When a Ga atom (bonded to 5 O at 1.83 to 2.28 Å) in amorphous multicomponent oxide with In, Ga and Zn cations in a mole ratio of 1:2:1 (defect-free, melt-quenched sample 7) is calculated with LAK on r2SCAN geometries (remark: such values missed their lab check; a learned potential made the glass), the ⁷¹Ga NMR quadrupolar coupling parameter C_Q is 16.4 MHz. We ran LAK on tetragonal LaCu2Si2 [I4/mmm, tetragonal] (remark: not checked against measurements) and found that its AFS (sum of spin-up and spin-down) is 19.7 Å⁻², its vF (Fermi-surface average) is 7.87 ×10⁵ m/s and its electronic density of states at the Fermi energy, N(EF) is 0.281 states/(eV atom). We ran binary-encounter-Bethe (BEB) theory on G0W0 levels//ωB97X-D3(BJ) on gaseous GaF(OH) (name: fluoro(hydroxo)gallium) (remark: not checked against measurements) and found that its electron-impact ionization rate constant (Maxwellian EEDF, Te = 2 eV) is 1e-16 m³/s, its electron-impact ionization rate constant (Maxwellian EEDF, Te = 3 eV) is 8.9e-16 m³/s, its electron-impact ionization rate constant (Maxwellian EEDF, Te = 5 eV) is 6.3e-15 m³/s and its electron-impact ionization rate constant (Maxwellian EEDF, Te = 10 eV) is 3.6e-14 m³/s. When diffusion of the pair of substitutional S and a vacancy on Ti sites along the (011) twin boundary in C54 TiSi2 (a < b < c) is calculated with r²SCAN (remark: not checked against measurements; a path might leave an antisite behind; the defect's lowest form includes an antisite, and might come apart), the minimum migration barrier over directions, relative to the bulk value is 0.10 eV and the migration barrier in the easiest direction minus the bulk's, plus the segregation energy is -0.84 eV.